| Formula | Symmetry | Case | lab value | Method | Remark | Result |
|---|---|---|---|---|---|---|
| CoPd$_{3}$Ni$_{2}$ | C2/m, no. 12 | (100)-oriented surface, 12.8 Å film | - | DFT-LDA | - | mean distance to the nearest neighbour 2.504 Å; distance between the film's outermost nuclei 10.84 Å; shortest distance between two atoms 2.447 Å |
| 1T-PtSe2 | P-3m1 | sheet, 2 layers | - | PBE+D3(BJ) | - | mean distance to the nearest neighbour 2.518 Å; height between the outermost atoms 7.599 Å; mean spacing of the layers 4.975 Å |
| hexagonal molybdenum phosphide | - | (11$\bar{2}$0)-oriented surface, 6.4 Å film | - | r²SCAN | - | surface energy 2.49 J/m² |
| α-cristobalite SiO2 | P43212 | neutral O vacancy, 24-atom cell, Si-rich | - | rSCAN | doubtful: it includes the strain energy of another functional's geometry | defect formation energy 0.96 eV |
| 3R-gallium selenide | - | - | GaSe (phase not stated): electron mass 0.17 m_e (in the basal plane, direct-gap conduction band minimum) | PBE+D3 | - | mean electron mass 0.12 electron masses |
| BIn3Sb2As2 | Amm2 | - | - | GGA-PBEsol | - | volume 26.9 Å³ per atom |
| Ge$_{2}$CrMoTe$_{6}$ | - | sheet | - | HSE | - | electron affinity 4.58 eV |
| SrCaH$_{4}$ | Pmc2$_{1}$, no. 26 | (010)-oriented surface, 6.9 Å film | - | BLYP+D3(BJ) | - | electron affinity 0.53 eV |
| 2H-cuprous aluminate | - | neutral Cu on the Al site, 32-atom cell, from the pure elements | - | AM05 | doubtful: it includes the strain energy of another functional's geometry | defect formation energy 6.54 eV |
| Co$_{2}$NiSi$_{6}$ | Immm, no. 71 | (100)-oriented surface, 3.8 Å film | - | BLYP | - | work function 4.17 eV |
| MoWSeTe$_{3}$ | Pmm2, no. 25 | - | - | GLLB-SC | - | mean electron mass 0.59 electron masses |
| epsilon-FeSi-type nickel monosilicide | - | neutral interstitial H, 32-atom cell | - | GGA-PBE | - | density of states within about 0.4 eV of the Fermi level 0.369 states/eV per atom |
| K2CdZnBi2 | P-6m2 | (11-20) surface, 9.6 Å film | - | HSE | - | calculated smallest direct gap 1.145 eV |
| MgSiO3 | C2/m | (100) surface, 5.2 Å film | - | GGA-PBEsol | - | ionization potential 6.38 eV |
| gold | - | (111) film, about 13 Å thick, with W for the outermost Au | - | DFT-LDA | doubtful | density of states within about 0.2 eV of the Fermi level 0.611 states/eV per atom |
| rock salt chromium nitride | Fm$\bar{3}$m, no. 225 | (110)-oriented surface, 4.3 Å film | - | GGA-PBEsol | not the ground state | surface energy 2.27 J/m² |